When a film of SrTiN2(001) [P4/nmm] on SiGe(110) [F-43m] is calculated with r2SCAN+rVV10 with HSE06 band edges, the valence offset (film less substrate) is -0.23 eV and the conduction offset (film less substrate) is 0.68 eV. We ran r2SCAN+rVV10 with HSE06 band edges on F-43m GaAs(110) on Cmc21 ZrGeTe4(010) and found that its valence offset (film less substrate) is 0.08 eV and its conduction offset (film less substrate) is 0.75 eV. We ran r2SCAN+rVV10 with HSE06 band edges on a film of YScO3(001) [Pnma] on AlInAs2(100) [P-4m2] [zincblende (110)] and found that its valence offset (film less substrate) is -3.39 eV and its conduction offset (film less substrate) is 1.52 eV. When monolayer MoSe2 on Al(111) is calculated with r2SCAN+rVV10 with HSE06 band edges (remark: this method failed a lab check: a barrier's change between two contacts, against spectra), the electron barrier is 0.492 eV and the hole barrier is 1.313 eV. When P42/mnm TaO2(110) on C2/m MgMoO4(110) is calculated with r2SCAN+rVV10, the shortest distance across is 1.93 Å and the interface dipole is 1.05 eV. We ran r2SCAN+rVV10 on an IrAs3(100) [Im-3]/ZnCr2O4(100) [Fd-3m] junction and found that its shortest distance across is 1.81 Å and its interface dipole is -0.19 eV. When a PbTe(111) [Fm-3m]/Zr2N2S(0001) [P63/mmc] junction is calculated with r2SCAN+rVV10, the work of separation is 0.35 J/m², the shortest distance across is 2.73 Å and the interface dipole is -0.14 eV. When a film of LiRhO2(0001) [R-3m] on MoS2(0001) [P63/mmc] is calculated with r2SCAN+rVV10 with HSE06 band edges, the valence offset (film less substrate) is -0.01 eV and the conduction offset (film less substrate) is 1.93 eV. We ran r2SCAN+rVV10 with HSE06 band edges on P-43m Cu3NbS4(110) on P42/mnm MgF2(100) and found that its valence offset (film less substrate) is 5.66 eV and its conduction offset (film less substrate) is -1.39 eV. When substitutional Sn on the Al, Ga or In site at the In0.5Al0.5As/In0.5Ga0.5As(001) heterointerface (sheet concentration of 1.44×10¹⁴ atoms/cm²) is calculated with hybrid DFT (HSE06), the segregation energy (from the interior of In0.5Ga0.5As) is 0.04 eV, the segregation energy (from the interior of In0.5Al0.5As) is -0.07 eV and the partition energy (inside In0.5Al0.5As less inside In0.5Ga0.5As) is 0.12 eV. When BaZr0.75Ti0.25O3/PbSnO3 on a (001) PbSnO3 substrate is calculated with a dielectric-dependent hybrid+SOC, the hole barrier from the first layer into the second is -0.714 eV, the calculated first layer's gap is 4.375 eV and the calculated second layer's gap is 3.003 eV. When a TbMg(110) [Pm-3m]/PtSn2(110) [Fm-3m] junction is calculated with r2SCAN+rVV10, the work of separation is 2.27 J/m², the shortest distance across is 2.78 Å and the contact potential is -0.79 eV. When C54-TiSi2(311) contact on Si(111) with Ni_Ti at the interface (sheet concentration of 1.3×10¹⁴ atoms/cm²) is calculated with hybrid DFT (HSE06) (remark: another sort of site lies lower; the contact is strongly strained; an idealized interface; the same calculation in r2SCAN failed its lab check), the energy relative to the main interface site (in place of Si, in the first atomic layer of Si) is -0.63 eV, the energy relative to the main interface site (in place of Ti, in the first atomic layer of C54-TiSi2) is 0.00 eV and the energy relative to the main interface site (in place of Ti, in the interior of C54-TiSi2) is 1.51 eV. We ran r2SCAN with HSE06 band edges on NiSi2 on AlP(110) (remark: this method failed a lab check: a barrier's change between two contacts on one III–V crystal; this method failed a lab check: a barrier's change between two nitrides or other such compounds on Si or Ge) and found that its electron barrier is 0.71 eV and its hole barrier is 1.54 eV. We ran r2SCAN with HSE06 band edges on MoSi2 on ZnTe(001) (remark: this method failed a lab check: a barrier's change between two contacts on one III–V crystal; this method failed a lab check: a barrier's change between two nitrides or other such compounds on Si or Ge) and found that its electron barrier is 1.13 eV and its hole barrier is 0.83 eV. We ran r2SCAN+rVV10 with HSE06 band edges on a film of MnS(100) [Fm-3m] on Rb2ZnCl4(001) [Pnma] and found that its valence offset (film less substrate) is 2.88 eV and its conduction offset (film less substrate) is -0.27 eV. When a WC(11-20) [P-6m2]/KAlF4(001) [P4/mbm] junction is calculated with r2SCAN+rVV10, the shortest distance across is 2.89 Å and the interface dipole is 1.84 eV. When Cmc21 BaZnF4(010) on R3m BaTiO3(11-20) is calculated with r2SCAN+rVV10 with HSE06 band edges, the valence offset (film less substrate) is -2.23 eV and the conduction offset (film less substrate) is 1.27 eV. When a PdCu3(100) [Pm-3m]/HfS2(0001) [P-3m1] junction is calculated with r2SCAN+rVV10, the shortest distance across is 2.31 Å and the interface dipole is -0.28 eV. We ran r2SCAN+rVV10 on a MnPt(001) [P4/mmm]/InP(110) [F-43m] junction and found that its shortest distance across is 2.37 Å and its interface dipole is 0.69 eV. When a Pd5B2 contact to N-terminated diamond(111) is calculated with DFT (r2SCAN), the interface energy is 4.41 J/m². When a film of InSe(0001) [P-6m2] on Al4C3(0001) [R-3m] is calculated with r2SCAN+rVV10 with HSE06 band edges, the valence offset (film less substrate) is -0.83 eV and the conduction offset (film less substrate) is -1.87 eV. We ran r2SCAN+rVV10 with HSE06 band edges on a film of Ga2O3(10-11) [R-3c] on SnO2(100) [P42/mnm] and found that its valence offset (film less substrate) is 0.63 eV and its conduction offset (film less substrate) is 2.42 eV. We ran DFT (r2SCAN) on a Pt7Cu contact to Si(001) and found that its interface energy is -3.50 J/m². We ran DFT (r2SCAN) on crystalline Ir3Au deposited on amorphous ZrO2 (remark: a learned potential made the glass; this method failed its lab check) and found that its effective work function is 5.006 eV. We ran r2SCAN+rVV10 on a NdN(100) [Fm-3m]/B6O(01-12) [R-3m] junction and found that its work of separation is 2.29 J/m², its shortest distance across is 1.55 Å and its interface dipole is -2.15 eV. We ran dielectric-dependent PBE0 on a Si channel with an amorphous GaO1.29N0.14 dielectric (remark: a learned potential made the glass; this method failed its lab check) and found that its calculated insulator gap is 4.288 eV. When a CuAl2(110) [I4/mcm]/ScF3(100) [Pm-3m] junction is calculated with r2SCAN+rVV10, the shortest distance across is 1.77 Å and the interface dipole is 0.06 eV. When a film of K2Te(110) [Fm-3m] on Si3Ge(112) [P-4m2] [diamond structure (110)] is calculated with r2SCAN+rVV10 with HSE06 band edges, the valence offset (film less substrate) is -1.58 eV and the conduction offset (film less substrate) is 0.37 eV. When β-In0.5Ga1.5O3/β-Al0.25In0.25Ga1.5O3 on a (−201) β-In0.5Ga1.5O3 substrate is calculated with a dielectric-dependent hybrid+SOC (remark: this method failed a lab check: barrier for holes), the hole barrier from the first layer into the second is 0.095 eV. When a film of HfS3(001) [P21/m] on AlN(11-20) [P63mc] is calculated with r2SCAN+rVV10 with HSE06 band edges, the valence offset (film less substrate) is -0.34 eV and the conduction offset (film less substrate) is -4.05 eV. When MoSSe on Mo0.5W0.5S2 is calculated with r2SCAN+rVV10 with HSE06 band edges, the electron barrier from the lower sheet into the upper is 0.338 eV.